Calculated properties

DFT (PBEsol) predicts that TiCr2Ge6 (C222) (-3% biaxial strain in the (001) plane) has a total magnetic moment per atom of 0.22 Bohr magnetons per atom.
DFT (PBE) gives MnPtNi (P3m1) (remark: not the ground state) a total magnetic moment per atom of 1.42 Bohr magnetons per atom.
DFT (PBEsol) predicts that Mn$_{2}$ZnTe$_{3}$ (P$\bar{3}$m1) (ε = -1.5% along [0001], all other strain components zero) has a total magnetic moment per atom of 1.34 Bohr magnetons per atom.
DFT (r2SCAN) predicts that Ba$_{2}$FeTaO$_{6}$ (Fm$\bar{3}$m) has a total magnetic moment per atom of 0.00 Bohr magnetons per atom.
DFT (LDA) gives KCoO$_{2}$ (I$\bar{4}$2d) a total magnetic moment per atom of 0.00 Bohr magnetons per atom.
PBE+U predicts that GdMn$_{8}$Fe$_{4}$ (I4/mmm) has a total magnetic moment per atom of 0.24 Bohr magnetons per atom.
DFT (PBEsol) predicts that CuFeSe$_{2}$ (P$\bar{4}$2m) (-1.5% (001) biaxial strain) has a total magnetic moment per atom of 0.00 Bohr magnetons per atom.
DFT (PBEsol) predicts that Cs₂AgMnF₆ (#225) has a total magnetic moment per atom of 0.40 Bohr magnetons per atom.